Calculations on α-cristobalite SiO2(101) with 4.9 F per nm² and adsorbed MoCl5 (molecular adsorbate, areal density 0.61 nm⁻²) with r2SCAN+rVV10 yield a slab deformation energy of 0.02 eV, an adsorbate deformation energy of 0.09 eV, an interaction energy (E_int) of the distorted fragments, adsorbate and surface of -0.62 eV, a non-local van der Waals contribution to the adsorption energy of -0.37 eV, a change in zero-point energy upon adsorption of 0.02 eV and a largest harmonic wavenumber of the adsorbed species of 465 cm^-1.
With r2SCAN+rVV10, we obtain for Hf(NMe2)4 adsorbed on GaN(0001), with three F for every four top Ga atoms (coverage 0.95 per nm², intact) (remark: partly dissociated, with a bond stretched by over 18%; the slab has an unscreened polarization field; a bond of the surface opens) a slab deformation energy of 3.37 eV, an adsorbate deformation energy of 3.14 eV, an interaction energy (E_int) of the distorted fragments, adsorbate and surface of -11.72 eV and a non-local van der Waals contribution to the adsorption energy of -1.13 eV.